Computed values

2H-MoS2 (space group P63/mmc) with Tc replacing 4.17% of the Mo atoms (7.7×10²⁰ cm⁻³), bulk vdW solid, neutral dopant array, undoped-host lattice parameters from r2SCAN+rVV10, site point group mm2, SOC off / TASK on r2SCAN+rVV10 geometries (remark: not checked against measurements; another form is close in energy, and other methods may prefer it) / technetium character of the conduction band edge: 2.5 % / conduction band edge spin splitting (minority minus majority): 0.003 eV
amorphous In-Ga-Zn oxide (In:Ga:Zn = 3:2:1), O atom (bonded to 1 In and 3 Ga; 3.63 Å from the defect) at an O vacancy holding two H (charge 0; as two H on metals; the missing O was bonded to 2 In and 2 Ga; nearest metals Ga at 1.6 Å, Ga at 1.9 Å, In at 2.9 Å, In at 3.4 Å and In at 3.5 Å) / DFT (r2SCAN) (remark: not checked against measurements; a learned potential made the glass; includes a lasting rearrangement of the glass; with the core hole its sign may differ) / initial-state O 1s binding energy relative to the average for oxygen in the defect-free film: 0.72 eV / initial-state oxygen 1s core-electron binding energy minus that of the same atom without the defect: 0.20 eV
gas-phase dissociative ionization e⁻ + MoCl(NMe2) → MoCl + NMe2⁺ (rearranged) + 2 e⁻ / PBE0-D3(BJ)//ωB97X-D3(BJ) (remark: not checked against measurements) / thermochemical reaction threshold ΔE(0 K): 8.81 eV
diffusion of the pair of substitutional P and a vacancy on Si sites along the Σ11 (113)[1-10] symmetric tilt grain boundary in fluorite CoSi2 / DFT (r2SCAN) (remark: not checked against measurements; a lower path may exist) / migration energy barrier in the [1-10] direction: 2.01 eV / migration energy barrier in the [33-2] direction: 2.81 eV / minimum migration barrier over directions, relative to the bulk value: 0.01 eV / migration barrier in the easiest direction minus the bulk's, plus the segregation energy: -1.53 eV
initially bare GaN(10-10), after adsorbing 6.1 HBr per nm², 0.99 nm² cell / r2SCAN+rVV10 / mean net atomic charge (Bader) before modification, surface N that gains 1 added H neighbors: -1.59 e / mean net atomic charge (Bader) after modification, surface N with 1 added H neighbours: -1.52 e / avg. N-Ga back bond length, surface before modification, intact bonds, surface N with 1 added H: 1.858 Å / mean bond distance from surface N carrying 1 added H to its back-bonded Ga neighbors, intact bonds, after modification: 1.934 Å
Zn2SnO4 (P4122) doped with 1.5×10^21 cm^-3 Ta on Zn sites (6.25% substitution), uncharged dopants in a regular array, each next to 6 oxygen atoms, r2SCAN lattice as before doping, point symmetry 1 at the dopant, SOC ignored / DFT (r2SCAN) (remark: not checked against measurements; its carriers are neither clearly free nor bound) / mean energy of the lowest majority-spin Ta d level in the conduction band above the valence band edge: 3.12 eV / low-energy edge of the first majority-spin tantalum d level in the conduction band, referenced to the valence band top: 3.07 eV / top of the lowest majority-spin Ta d level in the conduction band above the valence band edge: 3.22 eV / occupancy of the lowest majority-spin Ta d level in the conduction band: 72 % / Ta-projected weight of the lowest spin-majority Ta d state in the conduction band: 68 %
monoclinic zirconia, substitutional Ru on the Zr site, charge 0, spin 1, about C1 symmetry, nucleus: Ru with 6 O at 1.89 to 2.17 Å, part of the defect and with the most spin / hybrid DFT (HSE06) / net unpaired spin inside the atomic Voronoi polyhedron: 1.591 electrons / s-orbital spin population in the atom's PAW sphere: 0.007 electrons / net p-electron spin within the atom's projector augmented-wave sphere: 0.008 electrons / integrated d spin density inside the atomic PAW sphere: 1.532 electrons / f-electron spin density integrated over the atomic PAW sphere: 0.001 electrons
the reaction SiH3N(CH3)2* → SiH2N(CH3)2* + H* on Si-terminated NiSi2(111) precovered with 15.6 Ni per nm², 1.15 nm² cell / harmonic transition-state theory on RPBE//rev-vdW-DF2 (remark: may be too fast, as any rise to the separated fragments isn't counted) / log10(k1/s⁻¹), forward step, T = 200 °C: 7.9 / log10(k1/s⁻¹), forward step, T = 300 °C: 8.9 / log10(k1/s⁻¹), forward step, T = 400 °C: 9.5 / common logarithm of the reaction probability per molecule striking the surface from the gas at 300 °C: -1.1